{"compound": "TlBaSb", "space_group": "P6_3mc, no. 186", "system": "(10-10) slab, 8.4 Å film", "method": "HSE06", "electron affinity [eV]": 2.69}
{"compound": "Mo2V3TiHf", "space_group": "C2/m, no. 12", "method": "PBEsol", "average volume per atom [Å^3/atom]": 15.1}
{"compound": "VMo3S3Te5", "space_group": "P1, no. 1", "system": "neutral tellurium vacancy (Vac_Te) (site 4 of 5), 24-atom cell", "method": "PBEsol+DMFT", "largest screened d-shell local moment in the paramagnetic phase [μB]": 0.407, "maximum short-time (τ = 0) d-shell moment [μB]": 1.948}
{"compound": "Na3Ba3As2Bi", "space_group": "P-62m, no. 189", "system": "(10-10) slab, 7.1 Å film", "method": "PBEsol", "electron affinity [eV]": 2.10}
{"compound": "PdMoHf2", "space_group": "P4/mmm, no. 123", "system": "(110) slab, 7.0 Å film", "method": "r2SCAN", "WF [eV]": 4.24}
{"compound": "HgCd6Te7", "space_group": "R3m, no. 160", "system": "neutral cadmium vacancy (V_Cd) (site 6 of 6), 42-atom cell", "method": "r2SCAN", "average outward relaxation of the first-neighbor shell around the defect [Å]": -0.239, "maximum host-atom displacement Δr_max [Å]": 0.335}
{"compound": "ScAl2B3N6", "space_group": "Cm", "method": "RS-DDH", "computed maximum gap around the Fermi energy [eV]": 4.613, "computed gap between the highest occupied and lowest unoccupied levels [eV]": 4.613}
{"compound": "WK3O3F3", "space_group": "R3, no. 146", "system": "neutral potassium vacancy (V_K) (site 2 of 3), 30-atom cell, from the pure elements", "method": "r2SCAN", "defect formation energy [eV]": 5.69}
{"compound": "SnSi7Ge8", "space_group": "P-4m2, no. 115", "system": "lead-for-silicon substitution (Pb_Si) (site 3 of 4), 1 in 14", "method": "LDA", "remark": "doubtful: it includes the strain energy of another functional's geometry", "substitution energy E_sub [eV]": 0.72}
{"compound": "VWO4", "space_group": "Pmn2_1, no. 31", "system": "(100) slab, 7.0 Å film", "method": "HSE06", "E_vac − E_VBM [eV]": 4.66}
{"compound": "WTiSiGe3", "space_group": "C2", "method": "HSE06", "electronic density of states near the Fermi level (within about 0.2 eV) [states/eV per atom]": 0.240}
{"compound": "Hf2ZrSnS8", "space_group": "C2/m", "system": "sheet, 2 layers", "method": "HSE06+D3(BJ)", "E_vac − E_VBM [eV]": 7.20}
{"compound": "WTaS3Se", "space_group": "Pm, no. 6", "method": "r²SCAN+D3(BJ)", "mean spacing of neighbouring layers [Å]": 6.182}
{"compound": "PdNb2S6", "space_group": "C2/m", "system": "neutral Pd-on-S antisite (site 2 of 3), 27-atom cell", "method": "LDA", "electronic density of states near the Fermi level (within about 0.4 eV) [states/eV per atom]": 0.197}
{"compound": "Al6FeSi2", "space_group": "P-62m, no. 189", "system": "(10-10) slab, 17.3 Å film", "method": "LDA", "remark": "doubtful: it includes the strain energy of another functional's geometry", "surface energy per unit area [J m⁻²]": 1.02}
{"compound": "HfFe2F8", "space_group": "I-42m, no. 121", "system": "(110) slab, 10.4 Å film", "method": "HSE06", "surface energy per unit area [J m⁻²]": 0.75}
{"compound": "TaBa2As3", "system": "film, in (100) orientation,, about 13 Å thick (on the ordered crystal's own axes)", "method": "PBEsol", "WF [eV]": 2.31}
{"compound": "zinc-blende magnesium selenide", "space_group": "F-43m, no. 216", "system": "antimony-for-magnesium substitution (Sb_Mg), 1 in 27", "method": "LDA", "remark": "doubtful: it includes the strain energy of another functional's geometry", "substitution energy E_sub [eV]": 4.27}
{"compound": "Sc2GeS", "space_group": "R-3m, no. 166", "method": "PET-OMat-S (machine-learned potential)", "average volume per atom [Å^3/atom]": 19.5}
{"compound": "Sr3Ga3Ge2NbO14", "space_group": "P321", "method": "PBEsol", "computed maximum gap around the Fermi energy [eV]": 3.436, "computed gap between the highest occupied and lowest unoccupied levels [eV]": 3.436}
{"compound": "Ge2ZrF8", "space_group": "C2/m, no. 12", "method": "vdW-DF3-opt2", "remark": "doubtful", "directional harmonic mean hole mass ⟨1/m_h*⟩⁻¹ [m_e]": 1.659}
{"compound": "CoPtPdNi", "space_group": "I-4m2", "system": "neutral Ni-on-Pt antisite, 32-atom cell", "method": "PBEsol", "electronic density of states near the Fermi level (within about 0.4 eV) [states/eV per atom]": 1.342, "spin polarisation in the vicinity of the Fermi level [%]": -53.12, "net spin magnetic moment per cell [μB]": 26.3, "maximum atom-resolved spin moment [μB]": 1.944}
{"compound": "CoAgCu4", "space_group": "P4mm", "method": "PBEsol", "net magnetization [Bohr magnetons per atom]": 0.27}
{"compound": "Cu5Pt7", "space_group": "Pmm2, no. 25", "system": "neutral hydrogen in an interstitial position (H_i), 36-atom cell, Cu-rich", "method": "r2SCAN", "defect formation energy [eV]": 0.35}